Calculated properties

potassium uranium neptunium oxide K3U2NpO9 (space group P-3m1) by r2SCAN shifted to the HSE06 gap -> refractive index extrapolated to infinite wavelength 1.98, high-frequency relative permittivity 3.91, index of refraction n for 589 nm light 2.02, long-wavelength birefringence 0.013, birefringence (λ = 589 nm) 0.014, Abbe number V_d 31
CsCrUS4 (space group P-1) by r2SCAN+rVV10 shifted to the HSE06 gap -> refractive index extrapolated to infinite wavelength 2.63, high-frequency relative permittivity 6.92, index of refraction n for 589 nm light 2.78, long-wavelength birefringence 0.611, birefringence (λ = 589 nm) 1.785, threshold energy for direct absorption of 1 per micrometer 1.76 eV
sodium lithium rhodium fluoride NaLiRhF5 (space group C2/c) by r2SCAN shifted to the HSE06 gap -> refractive index extrapolated to infinite wavelength 1.57, high-frequency relative permittivity 2.47, index of refraction n for 589 nm light 1.60, long-wavelength birefringence 0.071, birefringence (λ = 589 nm) 0.097, Abbe number V_d 30
cesium silver copper bromide CsAgCu2Br4 (space group I222) by r2SCAN+rVV10 shifted to the HSE06 gap -> refractive index extrapolated to infinite wavelength 1.86, high-frequency relative permittivity 3.46, index of refraction n for 589 nm light 1.91, long-wavelength birefringence 0.042, birefringence (λ = 589 nm) 0.043, Abbe number V_d 24
potassium chromium trifluoride (space group P4/mmm) by r2SCAN+U shifted to the HSE06 gap -> refractive index extrapolated to infinite wavelength 1.48, high-frequency relative permittivity 2.20, index of refraction n for 589 nm light 1.50, long-wavelength birefringence 0.019, birefringence (λ = 589 nm) 0.023, Abbe number V_d 59
TlAgB2Br8 (space group R-3) by r2SCAN+rVV10 shifted to the HSE06 gap -> refractive index extrapolated to infinite wavelength 2.01, high-frequency relative permittivity 4.03, index of refraction n for 589 nm light 2.06, long-wavelength birefringence 0.007, birefringence (λ = 589 nm) 0.008, Abbe number V_d 28
helvine (Be3Mn4Si3O12S) by r2SCAN+U shifted to the HSE06 gap -> refractive index extrapolated to infinite wavelength 1.72, high-frequency relative permittivity 2.97, index of refraction n for 589 nm light 1.75, Abbe number V_d 42, threshold energy for direct absorption of 1 per micrometer 4.87 eV, theoretical E_onset − E_g 0.13 eV [lab value: refractive index = 1.736 (helvite, at 589 nm)]
RaCoTeO6 (space group C2) by r2SCAN+U shifted to the HSE06 gap -> refractive index extrapolated to infinite wavelength 2.07, high-frequency relative permittivity 4.28, index of refraction n for 589 nm light 2.18, long-wavelength birefringence 0.142, birefringence (λ = 589 nm) 0.190, Abbe number V_d 12
francium yttrium sulfide FrYS2 (space group P6_3/mmc) by r2SCAN+rVV10 shifted to the HSE06 gap -> refractive index extrapolated to infinite wavelength 2.21, high-frequency relative permittivity 4.90, index of refraction n for 589 nm light 2.32, long-wavelength birefringence 0.035, birefringence (λ = 589 nm) 0.037, Abbe number V_d 15
SrGeN2 (space group P21/c) by r2SCAN shifted to the HSE06 gap -> refractive index extrapolated to infinite wavelength 2.16, high-frequency relative permittivity 4.68, index of refraction n for 589 nm light 2.23, long-wavelength birefringence 0.056, birefringence (λ = 589 nm) 0.060, Abbe number V_d 25
ordered K1.5Na0.5SO3 (space group P-3m1) by r2SCAN shifted to the HSE06 gap -> refractive index extrapolated to infinite wavelength 1.59, high-frequency relative permittivity 2.54, index of refraction n for 589 nm light 1.61, long-wavelength birefringence 0.070, birefringence (λ = 589 nm) 0.073, Abbe number V_d 52
ordered CsPbBr0.5Cl2.5 (space group Amm2) by r2SCAN shifted to the HSE06 gap+SOC -> refractive index extrapolated to infinite wavelength 1.99, high-frequency relative permittivity 3.96, index of refraction n for 589 nm light 2.14, long-wavelength birefringence 0.075, birefringence (λ = 589 nm) 0.131, threshold energy for direct absorption of 1 per micrometer 1.87 eV
K6AuH2F3 (space group C2/m) by r2SCAN shifted to the HSE06 gap -> refractive index extrapolated to infinite wavelength 1.69, high-frequency relative permittivity 2.86, index of refraction n for 589 nm light 1.77, long-wavelength birefringence 0.073, birefringence (λ = 589 nm) 0.127, Abbe number V_d 11
barium lanthanum niobium oxide Ba2LaNbO6 (space group I4/m) by r2SCAN shifted to the HSE06 gap -> refractive index extrapolated to infinite wavelength 2.06, high-frequency relative permittivity 4.25, index of refraction n for 589 nm light 2.11, long-wavelength birefringence 0.021, birefringence (λ = 589 nm) 0.022, Abbe number V_d 31
C14H20CoN10O8 (space group P-1) by r2SCAN+rVV10 shifted to the HSE06 gap -> refractive index extrapolated to infinite wavelength 1.66, high-frequency relative permittivity 2.76, index of refraction n for 589 nm light 1.68, long-wavelength birefringence 0.296, birefringence (λ = 589 nm) 0.316, Abbe number V_d 47
KAuBr2Cl2 (space group C2/c) by r2SCAN+rVV10 shifted to the HSE06 gap -> refractive index extrapolated to infinite wavelength 2.20, high-frequency relative permittivity 4.84, index of refraction n for 589 nm light 2.59, long-wavelength birefringence 0.211, birefringence (λ = 589 nm) 0.601, threshold energy for direct absorption of 1 per micrometer 2.44 eV
radium magnesium antimonide RaMg2Sb2 (space group P-3m1) by r2SCAN+rVV10 shifted to the HSE06 gap -> refractive index extrapolated to infinite wavelength 2.99, high-frequency relative permittivity 8.95, index of refraction n for 589 nm light 4.08, long-wavelength birefringence 0.062, birefringence (λ = 589 nm) 0.350, threshold energy for direct absorption of 1 per micrometer 2.02 eV
lithium rhenium hydride Li3ReH6 (space group Cmc2_1) by r2SCAN shifted to the HSE06 gap -> refractive index extrapolated to infinite wavelength 2.21, high-frequency relative permittivity 4.88, index of refraction n for 589 nm light 2.33, long-wavelength birefringence 0.066, birefringence (λ = 589 nm) 0.103, threshold energy for direct absorption of 1 per micrometer 3.02 eV
Ba2La2MgTi3O12 (space group R-3m) by r2SCAN shifted to the HSE06 gap -> refractive index extrapolated to infinite wavelength 2.21, high-frequency relative permittivity 4.87, index of refraction n for 589 nm light 2.28, long-wavelength birefringence 0.024, birefringence (λ = 589 nm) 0.026, Abbe number V_d 24
K2H2P2O6·2H2O (space group P21/c) by r2SCAN shifted to the HSE06 gap -> refractive index extrapolated to infinite wavelength 1.54, high-frequency relative permittivity 2.38, index of refraction n for 589 nm light 1.55, long-wavelength birefringence 0.033, birefringence (λ = 589 nm) 0.035, Abbe number V_d 65 [lab value: K2H2P2O6(H2O)2 (phase not stated): refractive index = 1.5363 (at 589 nm, greatest principal value, 298 K)]
potassium thallium mercury bromide K2Tl2HgBr6 (space group C2/m) by r2SCAN+rVV10 shifted to the HSE06 gap -> refractive index extrapolated to infinite wavelength 1.99, high-frequency relative permittivity 3.94, index of refraction n for 589 nm light 2.09, long-wavelength birefringence 0.094, birefringence (λ = 589 nm) 0.153, Abbe number V_d 10
nickel platinum chloride NiPtCl6 (space group P-31c) by r2SCAN+U+rVV10 shifted to the HSE06 gap -> refractive index extrapolated to infinite wavelength 2.15, high-frequency relative permittivity 4.64, index of refraction n for 589 nm light 2.27, long-wavelength birefringence 0.066, birefringence (λ = 589 nm) 0.080, Abbe number V_d 12
cesium thallium ruthenium chloride Cs2TlRuCl6 (space group Fm-3m) by r2SCAN+rVV10 shifted to the HSE06 gap -> refractive index extrapolated to infinite wavelength 1.96, high-frequency relative permittivity 3.84, index of refraction n for 589 nm light 2.10, threshold energy for direct absorption of 1 per micrometer 2.22 eV, theoretical E_onset − E_g 0.14 eV, threshold energy for direct absorption of 10 per micrometer 4.20 eV
CaCdI4 (space group C2/m) by r2SCAN shifted to the HSE06 gap+SOC -> refractive index extrapolated to infinite wavelength 2.09, high-frequency relative permittivity 4.38, index of refraction n for 589 nm light 2.19, long-wavelength birefringence 0.032, birefringence (λ = 589 nm) 0.038, Abbe number V_d 15